{"formula": "hydroxylated α-Al2O3(0001), with 15.3 bridging OH per nm²", "case": "Al atom (in C4H10AlO4; bonded to O and C, and to 3 O of the surface) of the adsorbed product of the step O-AlMe(OiPr)* + O3 → O-AlMe(OCMe2-OOOH)* (earlier: AlMe2(OiPr) monomer binds at O-H and loses Me as CH4), coverage 0.73 per nm²", "xc": "PBEsol ΔSCF on r²SCAN+rVV10 geometries", "remark": "not checked against measurements; the product may have lower forms", "core-level Al 2p3/2 binding-energy shift (relative to Al bonded to O and 2 C in gaseous AlMe2(OiPr)) [eV]": -1.90}
{"formula": "bare AlN(10-10)", "case": "surface Al atom (bonded to 3 N, and to N of the adsorbate; level with the adsorbate-free surface's top heavy atom; one of 2 alike) beside adsorbed HfCp(NMe2)3 (with a ligand detached from its metal), coverage 0.59 per nm²", "xc": "PBEsol ΔSCF on r²SCAN+rVV10 geometries", "remark": "its lab check passed, but had no case like this; partly dissociated, with a bond stretched by over 18%; at best metastable, as a reacted form is lower", "core-level Al 2p3/2 binding-energy shift (relative to the substrate's own line) [eV]": 0.48}
{"formula": "α-cristobalite SiO2(101) with 4.9 Cl per nm²", "case": "Al atom (in CH3AlCl; bonded to C and Cl, and to 2 Cl of the surface) of reacted AlMe2Cl (split into CH3AlCl2 (with Cl from the slab, on Cl) and CH3 (on Si)), coverage 0.61 per nm²", "xc": "HSE06 ΔSCF on r²SCAN+rVV10 geometries", "remark": "not checked against measurements; other products may be lower", "core-level Al 2p3/2 binding-energy shift (relative to Al bonded to 2 C and Cl in gaseous AlMe2Cl) [eV]": -0.20}
{"formula": "OH-terminated amorphous HfO2 (6.7 OH nm⁻²)", "case": "Al atom (bonded to H and 2 C, and to O of the surface) of intact adsorbed AlHMe2, coverage 0.84 per nm²", "xc": "r²SCAN ΔSCF on r²SCAN+rVV10 geometries", "remark": "not checked against measurements; one small patch, and a learned potential made the glass", "core-level Al 2p3/2 binding-energy shift (relative to Al bonded to H and 2 C in gaseous AlHMe2) [eV]": -2.80, "initial-state part of the Al 2p3/2 shift (relative to Al bonded to H and 2 C in gaseous AlHMe2) [eV]": -1.16, "final-state (screening) part of the Al 2p3/2 shift (relative to Al bonded to H and 2 C in gaseous AlHMe2) [eV]": -1.64}
{"formula": "bare MgO(100)", "case": "Al atom (bonded to 3 C, and to O of the surface) of intact adsorbed AlEt3, coverage 0.71 per nm²", "xc": "HSE06 ΔSCF on r²SCAN+rVV10 geometries", "remark": "not checked against measurements", "core-level Al 2p3/2 binding-energy shift (relative to Al bonded to 3 C in gaseous AlEt3) [eV]": -2.38}
{"formula": "hydroxylated hexagonal La2O3(0001), with 10.0 OH per nm²", "case": "Al atom (in CH3Al; bonded to C, and to 3 O of the surface) of the adsorbed product of the step O-H* + O-AlMe2* → (O)2AlMe* + CH4 (earlier: AlMe3 monomer binds at O-H and loses Me as CH4), coverage 0.83 per nm²", "xc": "PBEsol ΔSCF on r²SCAN+rVV10 geometries", "remark": "not checked against measurements; one of several forms of this termination; the surface is metastable, as it has a lower form; the product may have lower forms; a little less sure, as it converged slowly", "core-level Al 2p3/2 binding-energy shift (relative to Al bonded to 3 C in gaseous AlMe3) [eV]": -3.17}
{"formula": "RuAl(110) (clean surface)", "case": "surface Al atom (bonded to 6 Ru and 3 Al, and to C of the adsorbate; 0.1 Å below the adsorbate-free surface's top heavy atom) beside intact adsorbed phenol, coverage 1.00 per nm²", "xc": "r²SCAN ΔSCF on r²SCAN+rVV10 geometries", "remark": "its lab check passed, but had no case like this", "core-level Al 2p3/2 binding-energy shift (relative to the substrate's own line) [eV]": 0.48, "initial-state part of the Al 2p3/2 shift (relative to the substrate's own line) [eV]": 0.64, "final-state (screening) part of the Al 2p3/2 shift (relative to the substrate's own line) [eV]": -0.16}
{"formula": "TiN(111), with a full layer of NH in the places of the next N", "case": "Al atom (bonded to 3 Cl, and to N of the surface) of intact adsorbed AlCl3, coverage 1.08 per nm²", "xc": "PBEsol ΔSCF on r²SCAN+rVV10 geometries", "remark": "not checked against measurements; an idealized termination; a bond of the surface opens", "core-level Al 2p3/2 binding-energy shift (relative to Al bonded to 3 Cl in gaseous AlCl3, after adding the adsorbate-free surface's work function) [eV]": -5.56}
{"formula": "OH-terminated amorphous Ta2O5 (4.7 OH nm⁻²)", "case": "Al atom (in C4H10Al; bonded to 2 C, and to 2 O of the surface) of the adsorbed product of the step O-H* + AlEt3 → O-AlEt2* + C2H6, coverage 0.79 per nm²", "xc": "HSE06 ΔSCF on r²SCAN+rVV10 geometries", "remark": "not checked against measurements; one small patch, and a learned potential made the glass; the surface is metastable, as it has a lower form; the product may have lower forms", "core-level Al 2p3/2 binding-energy shift (relative to Al bonded to 3 C in gaseous AlEt3) [eV]": -1.89}